Calculated properties

With GGA-PBEsol, we obtain for CuCNSe (R3m) an elastic constant C$_{33}$ of 191.9 GPa, an elastic constant C$_{44}$ of 8.52 GPa, a highest Γ-point phonon frequency of the simulation cell of 2151 cm^-1, an isotropic Poisson ratio (VRH) of 0.356, a polycrystalline P-wave velocity of 4.326 km s⁻¹ and a transverse wave speed c$_T$ in a polycrystalline solid of 2.043 km s⁻¹.
With GGA-PBEsol, we obtain for SrAlBi$_2$ (P4/mmm) an elastic constant C$_{33}$ of 61.78 GPa, an elastic constant C$_{44}$ of 25.88 GPa, a highest Γ-point phonon frequency of the simulation cell of 159.5 cm^-1, an isotropic Poisson ratio (VRH) of 0.295, a polycrystalline P-wave velocity of 3.056 km s⁻¹ and a transverse wave speed c$_T$ in a polycrystalline solid of 1.648 km s⁻¹.
With r²SCAN, we obtain for MgYCuAsP (P3m1) (1:1 superlattice) an elastic constant C$_{33}$ of 139.7 GPa, an elastic constant C$_{44}$ of 48.67 GPa, an isotropic Poisson ratio (VRH) of 0.251, a polycrystalline P-wave velocity of 5.699 km s⁻¹, a transverse wave speed c$_T$ in a polycrystalline solid of 3.286 km s⁻¹ and a Debye temperature derived from elastic moduli of 402.5 K.
Calculations on Mg$_2$RuAg (P4/mmm) with HSE12s yield an elastic constant C$_{33}$ of 148.3 GPa, an elastic constant C$_{44}$ of 69.91 GPa, a highest Γ-point phonon frequency of the simulation cell of 313.6 cm^-1, an isotropic Poisson ratio (VRH) of 0.263, a polycrystalline P-wave velocity of 5.126 km s⁻¹ and a transverse wave speed c$_T$ in a polycrystalline solid of 2.905 km s⁻¹.